| compound | system | theory | remark | bulk-normalized out-of-plane polarization at the film's midplane [%] |
|---|---|---|---|---|
| short-circuited TiN(110)/wurtzite AlN(0001)/TiN(110) capacitor | single-domain film of 8 cation layers, sharp interfaces, rocksalt TiN electrodes strained to the film lattice | r2SCAN+rVV10 | not checked against measurements; the electrode is strained by up to 6.0% | 97 |
| short-circuited capacitor of tetragonal P4mm BaTiO3(001) with VN(001) electrodes | 17 cation planes thick, ending in BaO, rock-salt VN strained to fit the film, abrupt single-domain model | r2SCAN+rVV10 | not checked against measurements; carriers spilled into the film in r2SCAN+rVV10, so barriers and fields reflect a pinned band edge, not the interface | 112 |
| ferroelectric Pca2_1 ZrO2(001) film sandwiched between Ti-terminated TiN(111) electrodes under short-circuit conditions | tFE = 8 cation layers, B1-TiN strained to the FE lattice, abrupt monodomain model, P vs. cubic fluorite | r2SCAN+rVV10 | not checked against measurements; a band edge is near the Fermi level in r2SCAN+rVV10, so carriers may spill into the film | 85 |
| capacitor at V = 0 (film: wurtzite Al0.75Sc0.25N (0001), both electrodes: TaC (111) with Ta termination) | 8 cation layers, ordered alloy whose minority cations form zigzag chains, rocksalt TaC pseudomorphic to the film, single ferroelectric domain, abrupt junctions | r2SCAN+rVV10 | not checked against measurements | 96 |
| short-circuited Al(111)/wurtzite Al0.67Sc0.33N(0001)/Al(111) capacitor | 8 cation planes thick, ordered alloy with zigzag chains of the rarer cation, fcc Al strained to fit the film, abrupt single-domain model, with 1/3 O added for each outermost cation at its top interface, polarized toward the top interface | r2SCAN+rVV10 | not checked against measurements; an electrode reconstructed | 100 |
| a shorted capacitor of wurtzite GaN (0001) between Au(111) electrodes | 8 cation planes thick, fcc Au strained to fit the film, abrupt single-domain model | r2SCAN+rVV10 | not checked against measurements | 98 |
| W/o-Hf0.5Zr0.5O2/W stack in short circuit ((001)-oriented Pca2_1 film, (110)-oriented metal) | 8 cation planes thick, ordered alloy, bcc W strained to fit the film, abrupt single-domain model, polarization counted from cubic fluorite, with 1 O added for each outermost cation at its top interface, polarized away from the top interface | r2SCAN+rVV10 | not checked against measurements | 99 |
| MFM capacitor at 0 V (ferroelectric: Pca21 Hf0.5Zr0.5O2 (111), both electrodes: Ir (111)) | 8-cation-layer film, cation-ordered, fcc Ir electrodes strained to the film's lattice, monodomain, sharp interfaces, polarization referenced to the cubic fluorite phase | r2SCAN+rVV10 | not checked against measurements | 104 |
| Ir/o-HfO2/Ir stack in short circuit ((001)-oriented Pca2_1 film, (111)-oriented metal) | thickness 8 cation planes, fcc-Ir strained in plane to the ferroelectric, atomically sharp interfaces, monodomain, polarization with respect to the cubic fluorite phase | r2SCAN+rVV10 | not checked against measurements; the electrode is strained by up to 6.4% | 104 |
| a shorted capacitor of wurtzite Al0.67Sc0.33N (0001) between W(110) electrodes | 6 cation planes thick, ordered alloy with zigzag chains of the rarer cation, bcc W strained to fit the film, abrupt single-domain model | r2SCAN+rVV10 | not checked against measurements; the film is so thin that its interfaces distort its middle | 104 |
| capacitor at V = 0 (film: wurtzite Al0.67Sc0.33N (0001), both electrodes: TiN (111) with Ti termination) | 8 cation layers, ordered alloy whose minority cations form zigzag chains, rocksalt TiN pseudomorphic to the film, single ferroelectric domain, abrupt junctions | r2SCAN+rVV10 | not checked against measurements; the electrode is strained by up to 5.6% | 106 |
| short-circuited SrIrO3/BaTiO3/SrIrO3 (001) capacitor with a tetragonal P4mm film and SrO-terminated electrodes | tFE = 17 cation layers, TiO2-terminated, cubic perovskite SrIrO3 strained to the FE lattice, sharp interfaces, single domain | r2SCAN+rVV10 | not checked against measurements | 75 |
| slab of hexagonal wurtzite Ga0.67Sc0.33N(0001) in contact on both sides with the N-terminated surface of short-circuited WN(0001) electrodes | monodomain layer 8 cation planes thick, lower-fraction cation ordered into zigzag chains, abrupt junctions, WN (NiAs prototype) strained to be commensurate with the layer | r2SCAN+rVV10 | not checked against measurements; an electrode reconstructed | 98 |
| Mo/o-Hf0.5Zr0.5O2/Mo stack in short circuit ((001)-oriented Pca2_1 film, (110)-oriented metal) | thickness: 8 cation planes, alloy: ordered, electrodes: bcc Mo strained to the film, model: abrupt, single-domain, P reference: cubic fluorite, top interface: 100% Y on the outermost cation sites and 1/2 O removed per site, P direction: bottom to top | r2SCAN+rVV10 | not checked against measurements | 89 |
| (0001)-oriented WZ AlN between two shorted SrIrO3(001) electrodes terminated by SrO planes | t = 8 cation planes, SrIrO3 (Pm-3m perovskite) strained to film, abrupt, single-domain | r2SCAN+rVV10 | not checked against measurements; an electrode reconstructed; carriers spilled into the film in r2SCAN+rVV10, so barriers and fields reflect a pinned band edge, not the interface | 93 |
| short-circuited Pt(001)/PbTiO3(001)/Pt(001) capacitor with a tetragonal P4mm film | 17 cation planes thick, ending in TiO2, fcc Pt strained to fit the film, abrupt single-domain model, with Nb in place of all the outermost cations at its top interface, polarized away from the top interface | r2SCAN+rVV10 | not checked against measurements | 103 |
| Au/o-Hf0.5Zr0.5O2/Au stack in short circuit ((001)-oriented Pca2_1 film, (111)-oriented metal) | 8-cation-layer film, cation-ordered, fcc Au electrodes strained to the film's lattice, monodomain, sharp interfaces, polarization referenced to the cubic fluorite phase | r2SCAN+rVV10 | not checked against measurements; an electrode reconstructed | 102 |
| short-circuited SrRuO3/BaTiO3/SrRuO3 (001) capacitor with a tetragonal P4mm film and SrO-terminated electrodes | tFE = 25 cation layers, TiO2-terminated, cubic perovskite SrRuO3 strained to the FE lattice, sharp interfaces, single domain | r2SCAN+rVV10 | not checked against measurements; a band edge is near the Fermi level in r2SCAN+rVV10, so carriers may spill into the film | 78 |
| short-circuited SrRuO3/PbTiO3/SrRuO3 (001) capacitor with a tetragonal P4mm film and SrO-terminated electrodes | 17 cation planes thick, ending in TiO2, cubic perovskite SrRuO3 strained to fit the film, abrupt single-domain model, with Zr in place of all the outermost cations at its top interface, polarized toward the top interface | r2SCAN+rVV10 | not checked against measurements; a band edge is near the Fermi level in r2SCAN+rVV10, so carriers may spill into the film | 69 |
| a shorted capacitor of wurtzite AlN (0001) between Mo-ended MoN(0001) electrodes | 8 cation planes thick, NiAs-type MoN strained to fit the film, abrupt single-domain model | r2SCAN+rVV10 | not checked against measurements | 101 |
| short-circuited Pd(111)/wurtzite AlN(0001)/Pd(111) capacitor | monodomain ferroelectric 8 cation layers thick, fcc Pd constrained to its in-plane lattice, abrupt interfaces | r2SCAN+rVV10 | not checked against measurements | 99 |
| Ru/o-Hf0.5Zr0.5O2/Ru stack in short circuit ((111)-oriented Pca2_1 film, (0001)-oriented metal) | 6 cation monolayers, chemically ordered, hcp Ru epitaxially strained to the film, sharp interfaces, monodomain, P referenced to Fm-3m fluorite, 1/2 ML H added at the top interface (1 ML = one per outermost cation), P pointing up | r2SCAN+rVV10 | not checked against measurements | 107 |